LDA gives SnReS2Se2 (P-3m1, trigonal) a magnetic moment of 0.1 μB per atom.

LDA (VWN) gives iron arsenide (P63/mmc, hexagonal) (remark: not the ground state) a magnetic moment of 0.4 μB per atom.

GGA-PBEsol gives CrPd2Cu6 (C2/m) a magnetic moment of 0.4 μB per atom.

GGA-PBEsol predicts that HfZr2VN4 (C2, monoclinic) (alternating spin-up and spin-down (110) planes) has a magnetic moment of 0.0 μB per atom.

GGA-PBEsol predicts that Hf2Co3Ni4 (C2/m, monoclinic) has a magnetic moment of 0.3 μB per atom.

r²SCAN predicts that Fe5Co4Si3 (Imm2, orthorhombic) has a magnetic moment of 1.3 μB per atom.

GGA-PBEsol predicts that Mn2Fe4CoNi5 (Pmm2, orthorhombic) (-0.5% uniaxial strain parallel to [010]) has a magnetic moment of 1.2 μB per atom.

r²SCAN gives U2Rh2Sn (P4/mbm, tetragonal) (+3% (001) biaxial strain) a magnetic moment of 0.8 μB per atom.

AM05+SOC predicts that PdRu6Sn4 (P3m1) (at 6 GPa) has a magnetic moment of 0.0 μB per atom.

HSE gives Mn3P (I-4, tetragonal) a magnetic moment of 2.3 μB per atom.

PBEsol+SOC gives HgIrF6 (R-3, rhombohedral) (remark: doubtful: the run may have ended in a false, metastable or unconverged electronic or spin state) a magnetic moment of 0.0 μB per atom.

N12 gives FeCo2Pt4Ni (P2/m, monoclinic) (-1% (100) biaxial strain) a magnetic moment of 1.0 μB per atom.

HSE predicts that EuAuBi (P63/mmc, hexagonal) (with the lattice vectors of EuCuBi) has a magnetic moment of 2.3 μB per atom.

rVV10+SOC gives Ni4CoSn (C2/m) a magnetic moment of 0.4 μB per atom.

r²SCAN predicts that Co3Cu5 (P4mm, tetragonal) has a magnetic moment of 0.7 μB per atom.

r²SCAN predicts that Sn2MnTe4 (C2/m, monoclinic) (magnetic configuration: parallel) has a magnetic moment of 0.6 μB per atom.

r²SCAN gives TaMnRhPt (Pmmm, orthorhombic) (magnetic configuration: parallel) a magnetic moment of 0.7 μB per atom.

r²SCAN predicts that FePt2B (Pnma, orthorhombic) (with the lattice vectors of FeCo2B) has a magnetic moment of 0.6 μB per atom.

r²SCAN gives PtMn (P4/mmm) (+0.75% uniaxial strain along [100]) a magnetic moment of 0.0 μB per atom.

LDA gives VIn4 (Im-3m, cubic) a magnetic moment of 0.1 μB per atom.

GGA-PBEsol predicts that BaCu3O4 (Cmmm, orthorhombic) (+2.25% uniaxial strain parallel to [001]) (remark: doubtful) has a magnetic moment of 0.1 μB per atom.

HSE predicts that IrCo4Ni3 (P3m1) has a magnetic moment of 1.4 μB per atom.

N12 gives cesium vanadium trichloride (P63/mmc, hexagonal) ((0001) biaxial strain, ε_∥ = +1.5%, ε_⊥ = 0) (remark: doubtful: the run may have ended in a false, metastable or unconverged electronic or spin state) a magnetic moment of 0.5 μB per atom.

r²SCAN gives Pb2V3O8 (C2/m, monoclinic) (with the lattice vectors of Pb2Ti3O8) a magnetic moment of 0.2 μB per atom.

rev-vdW-DF2 gives MnSnS4 (P2/m, monoclinic) (magnetic ordering: ferromagnetic) a magnetic moment of 0.5 μB per atom.

TM gives BaSrCeFeO6 (F-43m, cubic) a magnetic moment of 0.2 μB per atom.

vdW-DF-C09 predicts that Fe7Pt (Pmmm, orthorhombic) has a magnetic moment of 2.2 μB per atom.

LDA gives Mn3PtPdNi7 (Pmmm, orthorhombic) a magnetic moment of 1.1 μB per atom.

GGA-PBEsol predicts that nickel germanate (Fd-3m, cubic) (+1.5% uniaxial strain parallel to [110]) has a magnetic moment of 0.6 μB per atom.

r²SCAN predicts that VSe (P63/mmc) (+2% biaxial strain in the (0001) plane, other dimensions held) (remark: not the ground state) has a magnetic moment of 1.5 μB per atom.

r²SCAN gives OsRuFe2P4 (Pm, monoclinic) (remark: doubtful) a magnetic moment of 0.0 μB per atom.

HSE12 gives Cr2OTeI2 (Pmmn, orthorhombic) (under 1 GPa) a magnetic moment of 1.0 μB per atom.